When a surface O atom (bonded to H and Si; 0.3 Å below the surface's top heavy atom; one of 2 alike) of dried a-SiO2 with strained, exposed Si atoms and 1.4 free OH groups per nm² is calculated with r2SCAN ΔSCF on r2SCAN+rVV10 geometries (remark: its lab check passed, but had no case like this; one small patch, and a learned potential made the glass; the surface is metastable, as it has a lower form), the O 1s core ionization energy (vacuum-level reference, calibrated using one measured peak) is 538.64 eV, the O 1s BE shift from the substrate signal is 0.47 eV, the O 1s BE shift from the substrate line (initial-state part only) is -0.32 eV and the final-state relaxation term in BE(O 1s) − BE(substrate O 1s) is 0.79 eV.